Calculated properties

When monoclinic LaSrO₂At in #11 is calculated with r2SCAN+rVV10, the La–O nearest-neighbor distance is 2.21 Å, the Sr–O nearest-neighbor distance is 2.42 Å and the Sr–At nearest-neighbor distance is 3.55 Å.
We ran r2SCAN on monoclinic Ga₅Pt₃Si in #15 and found that its Pt–Si nearest-neighbor distance is 2.46 Å and its Pt–Ga nearest-neighbor distance is 2.54 Å.
When FeRh4Al3 in P4/mmm is calculated with r2SCAN, the Fe–Rh nearest-neighbor distance is 2.58 Å and the Rh–Al nearest-neighbor distance is 2.58 Å.
When cubic CuPt₆Fe in #225 is calculated with r2SCAN, the Fe–Pt nearest-neighbor distance is 2.74 Å and the Pt–Cu nearest-neighbor distance is 2.74 Å.
When cubic Cu₃Rh in #221 is calculated with r2SCAN, the Rh–Cu nearest-neighbor distance is 2.58 Å.
We ran r2SCAN on orthorhombic IrRu₅Tc₂ in #38 and found that its Tc–Ru nearest-neighbor distance is 2.65 Å and its Tc–Ir nearest-neighbor distance is 2.67 Å.
We ran r2SCAN on tetragonal SnCdCs₂O₄ in #82 and found that its Sn–O nearest-neighbor distance is 1.96 Å, its Cd–O nearest-neighbor distance is 2.18 Å and its Cs–O nearest-neighbor distance is 2.98 Å.
When monoclinic Sc₂HoRb₃S₆ in #12 is calculated with r2SCAN+rVV10, the Sc–S nearest-neighbor distance is 2.63 Å, the Ho–S nearest-neighbor distance is 2.72 Å and the Rb–S nearest-neighbor distance is 3.22 Å.
When La3ZnGe in P-1 is calculated with r2SCAN, the NN Zn–Zn separation is 2.63 Å, the La–Zn nearest-neighbor distance is 3.01 Å, the La–Ge nearest-neighbor distance is 3.12 Å and the NN La–La separation is 3.21 Å.
When monoclinic Mn₅CuCl₁₂ in #12 is calculated with r2SCAN+U+rVV10, the Cu–Cl nearest-neighbor distance is 2.35 Å and the Mn–Cl nearest-neighbor distance is 2.48 Å.
We ran r2SCAN+rVV10 on Rb2Pm2US6 in C2/m and found that its U–S nearest-neighbor distance is 2.73 Å, its Pm–S nearest-neighbor distance is 2.82 Å and its Rb–S nearest-neighbor distance is 3.34 Å.
When tetragonal AuZr₂Ge₂ in #127 is calculated with r2SCAN, the NN Ge–Ge separation is 2.46 Å, the Au–Ge nearest-neighbor distance is 2.70 Å and the Zr–Ge nearest-neighbor distance is 2.72 Å.
We ran r2SCAN+U on monoclinic BaFe₂IrO₈ in #12 and found that its NN O–O separation is 1.46 Å, its Fe–O nearest-neighbor distance is 1.90 Å, its Ir–O nearest-neighbor distance is 1.92 Å and its Ba–O nearest-neighbor distance is 2.63 Å.
When rhombohedral Al₇Cu₂Ba₃ in #166 is calculated with r2SCAN, the Cu–Al nearest-neighbor distance is 2.55 Å, the NN Al–Al separation is 2.96 Å, the Ba–Cu nearest-neighbor distance is 3.43 Å and the Ba–Al nearest-neighbor distance is 3.48 Å.
We ran r2SCAN+U on orthorhombic CoLa₂O₄ and found that its Co–O nearest-neighbor distance is 1.98 Å and its La–O nearest-neighbor distance is 2.32 Å.
We ran r2SCAN+rVV10 on tetragonal MgXe₂ in #129 and found that its NN Mg–Mg separation is 3.07 Å and its NN Xe–Xe separation is 3.94 Å.